| Formula | Symmetry | Case | Method | Remark | Result |
|---|---|---|---|---|---|
| chalcopyrite Ga0.5Al0.5As | #122 | - | r2SCAN+rVV10 | - | energy of formation -0.52 eV/atom |
| Mg15Ni14O32 | #155 | temperature: 900 | Boltzmann equation in r2SCAN+U | without scattering by spins | mean lattice thermal conductivity at 900 K by the Boltzmann equation in r2SCAN+U 3.60 W/(m K); lattice thermal conductivity in its worst direction at 900 K by the Boltzmann equation in r2SCAN+U 3.55 W/(m K); ratio of the best direction's lattice thermal conductivity to the worst's at 900 K by the Boltzmann equation in r2SCAN+U 1.04 |
| Y3SiSe2 | #71 | spin-orbit: if heavy | phonons alone in r2SCAN, at 300 K | - | phonon-limited resistivity at 300 K 19.39 μΩ cm; mean free path of electrons at 300 K in r2SCAN, with any correction for spin-orbit coupling 11.9 nm |
| NbMnB4 | P6/mmm | - | r²SCAN | - | bulk modulus 218 GPa |
| SnGeO4 | P21/c | temperature: 300 | HSE | - | lattice thermal conductivity in its best direction at 300 K by the Boltzmann equation in HSE06 27.15 W/(m K); mean lattice thermal conductivity with one isotope of each element at 300 K by the Boltzmann equation in HSE06 21.34 W/(m K); share of the heat-carrying phonons' scattering that is by four-phonon collisions at 300 K by the Boltzmann equation in HSE06 2.9 %; free path beyond which half of the heat is carried at 300 K by the Boltzmann equation in HSE06 62.0 nm; lattice thermal conductivity along a at 300 K by the Boltzmann equation in HSE06 27.14 W/(m K); lattice thermal conductivity along b at 300 K by the Boltzmann equation in HSE06 17.24 W/(m K) |
| V3W | R-3m | (10-10) surface | GGA-PBEsol | - | surface energy 3.22 J/m2 |
| Mg2ZnS3 | #36 | - | r²SCAN | - | calculated band gap 3.70 eV |
| ZrNb2Be2Ge2 | #71 | spin-orbit: if heavy | phonons alone in r2SCAN, at 300 K | - | phonon-limited resistivity at 300 K in r2SCAN, with any correction for spin-orbit coupling 27.16 μΩ cm; mean free path of electrons at 300 K in r2SCAN, with any correction for spin-orbit coupling 12.4 nm |